According to DFT-r2SCAN, monoclinic Ga₄SiO₈ (C2/m) has a clamped-ion permittivity ε_∞ computed with the r2SCAN functional of 3.47.
At the DFT-HSE06 level, hexagonal Be₃SrO₄ (P6̄2c) shows a HSE06 hole complexity factor of 1.5, a HSE06 hole effective mass along the lightest direction of 1.07 mₑ, a largest eigenvalue of the HSE06 hole effective mass tensor of 3.12 mₑ, a minimum same-k energy spacing between the topmost valence band and the next near the valence band maximum in HSE06 of 0.02 eV, an assured valence-band Fermi surface complexity factor N_v*K* from HSE06 of 1.5 and an assured valence-band density of states effective mass at the HSE06 level of 2.43 mₑ.
At the DFT-r2SCAN level, the (001) surface of Mg4Ag3Tl (P4/mmm) shows a surface energy σ of 0.58 J m⁻².
According to r2SCAN+rVV10, the (001) surface of SrSi2 (Pnma) has an ionisation energy of 3.39 eV.
According to DFT-r2SCAN, interstitial O in Ba2Nb5O9 (P4/mmm) has an E_bind (single O interstitial) of 1.60 eV, a volume change on inserting one O atom of 9.9 Å3 and a change in total magnetization of the cell upon insertion of one O atom of 0.00 μB.
At the PBEsol, harmonic level, orthorhombic TaLa₂N₃ (Immm) shows a PBEsol frequency of the lowest zone-center optical mode (imaginary given as negative) of 102 1/cm, a highest Γ-point phonon frequency without LO-TO splitting (PBEsol) of 627 1/cm, a lowest cell-doubling zone-boundary phonon frequency from PBEsol (imaginary frequencies given as negative) of -56 1/cm, a largest imaginary phonon frequency from PBEsol (shown as negative, 0 if none) of -57 1/cm and a highest phonon frequency calculated with PBEsol of 828 1/cm.
According to DFT-r2SCAN, a tetragonal Be₂AgTi₂(221) slab (P4/mbm) has a surface energy σ of 2.34 J m⁻².
According to DD-r2SCANH with spin-orbit coupling, ZrGe2O6 (P-31m) has a DD-r2SCANH minimum direct gap minus fundamental gap of 0.18 eV.
According to DFT-r2SCAN, an orthorhombic Ti₂PbO₅(001) slab (Pmmn) has an ionisation energy of 4.90 eV.
According to DFT-r2SCAN, orthorhombic BaTa₂O₆ (barium metatantalate) (Pbam) has a magnetic moment of 0.00 μB/atom.
According to r2SCAN+rVV10, rhombohedral Ta₁₆Cr₁₅PoO₈₈ (R3m) has a magnetic moment of 0.00 μB/atom.
At the DFT-r2SCAN level, antiperovskite manganese copper nitride shows a magnetisation with non-collinear order allowed of 1.22 T and a stabilization energy of the lowest collinear or noncollinear state relative to the ferromagnet of 45 meV per magnetic atom.